transition-state theory on r2SCAN+rVV10 predicts that the reaction MoCl5 → MoCl4* + Cl* at a full inhibitor layer of pentanenitrile (bound by BuCN → C5H8N* + ½ H2; 2.7 per nm²) on bare tungsten(110) (1.48 nm² periodic slab, gas held at 10 Pa) (remark: not checked against measurements; an unconfirmed saddle; the inhibitors move aside, over an unknown barrier; the product can fall back, so it assumes a further step that takes 1 s; with estimated vibrations) has a log10 of the net rate per site in s⁻¹ at 250 °C, ignoring competing reactions of -0.1, a log10 of the net rate per site in s⁻¹ at 400 °C, ignoring competing reactions of 0.0 and a log10 of the net rate per site in s⁻¹ at 550 °C, ignoring competing reactions of -2.0.
ωB97M-V/SMD//B3LYP-D4 with no outer waters predicts that the aqueous equilibrium [FeCl4]⁻ + Cl⁻ + H2O ⇌ [FeCl5(H2O)]²⁻ (remark: this method missed its lab check; the method's mean absolute error on like measurements is 8.1 log units) has a log10 of the complex formation constant at 25 °C of -5.5 and a standard-state reaction Gibbs free energy (25 °C) of 31.2 kJ mol⁻¹.
DD-RSH-CAM predicts that a Mo dopant on a Nb site (MoNb) in zeta-Nb2O5 (remark: less sure for a partly filled d or f shell; a charge may not be stable) has an acceptor ionization energy (0/−) of 3.86 eV, a (0/−) level's depth below the conduction band minimum of 1.11 eV, a (−/2−) level relative to the valence band maximum of 3.86 eV and a (−/2−) level's depth below the conduction band minimum of 1.10 eV.
PBEsol on HSE06 geometries gives a vacancy–vacancy defect pair (VO–VSi) in alpha-quartz SiO2 (P3221, trigonal) (charge +1, spin 1/2, about C1 symmetry, nucleus: Si with 4 O at 1.60 to 1.64 Å, 4.33 Å from the atom with the most spin) (remark: this charge is never the stable one; the isotropic part lacks core polarization) a ²⁹Si a_iso of 1.99 MHz and a ²⁹Si dipolar hyperfine coupling T (A∥ = a_iso + 2T) of -0.28 MHz.
HSE06 gives an Y dopant on a Si site (YSi) in zinc blende SiGe (alloy with ordered site occupancy, spin-only moment 0 μ_B at charge state +1, 1 μ_B at charge state 0) (remark: one vibration describes it poorly; such barriers missed their lab check, and real ones can be far lower) a hole capture barrier E_b (classical, CCD, initial charge state q = 0) of 0.06 eV and a non-radiative hole-capture barrier by Marcus theory, starting from charge state 0 of 0.02 eV.
PBEsol ΔSCF on r2SCAN+rVV10 geometries predicts that a surface Zn atom (bonded to 3 O, and to F of the adsorbate; 1.5 Å below the adsorbate-free surface's top heavy atom) beside reacted HF (split into F (on In and Zn) and H (on O)) on bare amorphous InGaZnO4 substrate (θ = 0.86 nm⁻²) (remark: its lab check passed, but had no case like this; one small patch, and a learned potential made the glass; its calibration, in a metal, may not carry over; other products may be lower) has an E_B(Zn 2p3/2) (adsorbate-free surface E_vac = 0, calibrated to one experimental line) of 1027.82 eV.
r2SCAN+rVV10 predicts that polar orthorhombic (Pca21) HfO2 ((111) film at 0% biaxial strain) has a crystal volume per cation-sublattice site of 33.10 Å³, a mean polar shift of the anions from ideal fluorite positions of 0.286 angstrom and an average in-plane normal stress, (σ_1 + σ_2)/2, tension positive of 0.0 GPa.
r²SCAN gives diamond-structure Ge (Fd-3m) in which As replaces 1.56% of the atoms (N_As = 6.8×10²⁰ cm⁻³) (periodic neutral impurities, r2SCAN lattice of the undoped host, spin-orbit coupling neglected, conduction band minimum taken at the L point) (remark: not checked against measurements) an E(lowest split CBM level, doped) − E_CBM(undoped) of -0.347 eV, a spectral weight of the lowest CBM-derived level of 14 %, a shift with doping of the next-to-lowest level of the split conduction band minimum (CBM) of -0.041 eV and a spectral weight carried by the second-lowest level arising from the conduction-band-edge splitting of 84 %.
rev-vdW-DF2//r2SCAN+rVV10 predicts that the etch step NF3(g) → F (on 1 Ir) + NF2 (on 1 Ir) (NF3 breaking its N-F bond) on bare Ir(111) (1.02 nm² cell) (remark: not checked against measurements) has an activation energy from the adsorbed state of 0.03 eV, a TS energy relative to separated reactants of -0.22 eV, a reverse activation barrier, E_a,rev of 1.62 eV and an effective activation energy E_a,eff (largest uphill climb from any state to a later one) of 0.03 eV.
PBE0-D3(BJ) predicts that gaseous AlH2(NH2) has an electric dipole moment of 1.14 D, a HOMO level of -7.62 eV, a calculated ε_LUMO − ε_HOMO of 6.84 eV, a zero-point vibrational energy (ZPVE) of 101.8 kJ mol⁻¹, a standard-state entropy at 298 K of 252 J/(mol K) and an ω of the strongest IR band (harmonic) of 1934 1/cm.
r²SCAN predicts that an O atom (neighbours In at 2.05 Å (which has 3 O), In at 2.14 Å (5 O), In at 2.18 Å (6 O); 3.24 Å from the defect) at an O vacancy (charge +1; the missing O was bonded to 2 In and 2 Zn; nearest metals In at 1.9 Å, Zn at 2.1 Å, In at 2.4 Å, Zn at 2.5 Å and Zn at 3.5 Å) in amorphous In-Ga-Zn oxide (In:Ga:Zn = 2:1:3) (remark: not checked against measurements; a learned potential made the glass; this form is never the stable one in HSE06) has an isotropic ¹⁷O hyperfine constant a_iso of -37.0 MHz, a smallest-magnitude ¹⁷O A-tensor principal component of -25.9 MHz, a ¹⁷O hyperfine principal value (intermediate in magnitude) of -26.1 MHz and a ¹⁷O hyperfine principal value (largest in magnitude) of -59.0 MHz.
HSE06 (relaxed in HSE06) predicts that H interstitial in 3:1:1 (In:Ga:Zn) amorphous In-Ga-Zn oxide (remark: a learned potential made the glass; not checked against measurements; the RPA puts such levels lower in energy; some of its traps are shallow in r2SCAN, and may ionise in a larger cell) has a site-to-site standard deviation of the +1/-1 thermodynamic transition level of 0.20 eV and a standard deviation among sites of the charge-state transition level (+1/-1), after any energetically downhill hop in either charge state of 0.20 eV.